DFT results

trigonal SnSi3C4 in P3m1, #156, biaxial ε∥ = +2.25%, (0001) plane by DFT-PBE => strain along the (0001) plane normal -0.505 %
hexagonal HfZrN2 in P-6m2, #187, uniaxial [1-100] strain of +0.8% by PET-OMat-S (machine-learned potential) => elastic strain energy 0.883 meV per atom, uniaxial stress (+ tensile, − compressive) 3.028 GPa
PbZnSiS4 in R3m, at 4.5 GPa by PBE+D3(BJ) => calculated band gap 0.00 eV
Fe2IrPd in P4/mmm by PET-OMat-S (machine-learned potential) => volume per atom 13.5 Å³ per atom
trigonal PbSi7C8 in P3m1, #156 by SevenNet-0 (machine-learned potential) => compression modulus 177 GPa
monoclinic La3YO6 in Pm, #6 by SCAN => CBM effective mass 1.26 m0
beta-cobalt aluminide, +2% equibiaxial strain in (001), other strain components zero by EAM (force field) (remark: without LO-TO splitting) => highest Γ-point phonon frequency 265 1/cm
orthorhombic YInAlN3 in Imm2, #44 by WC => calculated band gap 1.30 eV